Relaxed structures from a DFT study of these cases:
- perovskite PbTiO3 with 6 Zr for Ti in 8 formula units; one quasi-random cell, stress-free
- perovskite PbZrO3; stress-free

They can include metastable forms, forms that only their symmetry keeps from distorting, and reference structures, such as a clean host or a free molecule. Many lattices were held, and may come from another functional. Learned potentials proposed many of the starting structures, and made any amorphous part.

A crystal, started in the perovskite structure (Pb4TiZr3O12), relaxed in PBEsol with the lattice free:
{"group": "Cc", "cell": {"a": 11.564, "b": 11.509, "c": 8.281, "beta": 90.56}, "sites": [["O", "4a", 0.0221, 0.2293, 0.9938], ["O", "4a", 0.123, 0.1209, 0.6989], ["O", "4a", 0.1253, 0.3886, 0.2244], ["O", "4a", 0.1463, 0.1437, 0.26], ["O", "4a", 0.1473, 0.3659, 0.7432], ["O", "4a", 0.2562, 0.4927, 0.4813], ["O", "4a", 0.2651, 0.0337, 0.9921], ["O", "4a", 0.3682, 0.3744, 0.225], ["O", "4a", 0.3714, 0.1331, 0.6956], ["O", "4a", 0.3851, 0.3905, 0.7364], ["O", "4a", 0.3985, 0.1058, 0.2632], ["O", "4a", 0.4995, 0.2293, 0.9938], ["Pb", "4a", 0.2325, 0.2555, 0.0237], ["Pb", "4a", 0.2344, 0.2566, 0.5249], ["Pb", "4a", 0.4696, 0.4987, 0.0222], ["Pb", "4a", 0.485, 0.0019, 0.0219], ["Ti", "4a", 0.2421, 0.4999, 0.2635], ["Zr", "4a", 0.2485, 0.0004, 0.7516], ["Zr", "4a", 0.4965, 0.2523, 0.252], ["Zr", "4a", 0.497, 0.252, 0.7517]]}

A crystal, started in the perovskite structure (Pb4TiZr3O12), relaxed in r2SCAN+rVV10 with the lattice free:
{"group": "Cc", "cell": {"a": 11.578, "b": 11.533, "c": 8.303, "beta": 90.49}, "sites": [["O", "4a", 0.0222, 0.2319, 0.9937], ["O", "4a", 0.1238, 0.1222, 0.7006], ["O", "4a", 0.1258, 0.3884, 0.2259], ["O", "4a", 0.145, 0.1428, 0.2576], ["O", "4a", 0.1469, 0.3667, 0.7402], ["O", "4a", 0.2568, 0.4948, 0.4803], ["O", "4a", 0.2647, 0.0325, 0.9924], ["O", "4a", 0.3689, 0.3755, 0.2258], ["O", "4a", 0.3716, 0.1327, 0.6967], ["O", "4a", 0.3842, 0.3895, 0.7327], ["O", "4a", 0.3978, 0.106, 0.2619], ["O", "4a", 0.4982, 0.2305, 0.994], ["Pb", "4a", 0.2322, 0.2548, 0.0234], ["Pb", "4a", 0.236, 0.2567, 0.5274], ["Pb", "4a", 0.4699, 0.4989, 0.0234], ["Pb", "4a", 0.4854, 0.0017, 0.0228], ["Ti", "4a", 0.2425, 0.4997, 0.2634], ["Zr", "4a", 0.2481, 0.0004, 0.7523], ["Zr", "4a", 0.4963, 0.252, 0.2522], ["Zr", "4a", 0.4973, 0.2516, 0.7527]]}

A crystal, started in the perovskite structure (Pb4TiZr3O12), relaxed in LDA with the lattice free:
{"group": "Cc", "cell": {"a": 11.454, "b": 11.419, "c": 8.186, "beta": 90.31}, "sites": [["O", "4a", 0.024, 0.2259, 0.9948], ["O", "4a", 0.1221, 0.12, 0.6949], ["O", "4a", 0.1239, 0.3892, 0.2252], ["O", "4a", 0.1471, 0.1447, 0.2649], ["O", "4a", 0.1475, 0.3646, 0.7447], ["O", "4a", 0.2554, 0.4932, 0.4837], ["O", "4a", 0.2658, 0.0374, 0.9928], ["O", "4a", 0.3669, 0.3744, 0.2267], ["O", "4a", 0.3705, 0.1336, 0.6915], ["O", "4a", 0.3848, 0.3915, 0.7373], ["O", "4a", 0.3993, 0.1046, 0.2679], ["O", "4a", 0.4968, 0.2278, 0.9947], ["Pb", "4a", 0.2341, 0.2567, 0.0217], ["Pb", "4a", 0.2353, 0.2566, 0.5219], ["Pb", "4a", 0.47, 0.4987, 0.0197], ["Pb", "4a", 0.4866, 0.0023, 0.0198], ["Ti", "4a", 0.242, 0.4998, 0.7631], ["Zr", "4a", 0.2484, 0.0005, 0.751], ["Zr", "4a", 0.4965, 0.2524, 0.252], ["Zr", "4a", 0.4968, 0.252, 0.7511]]}
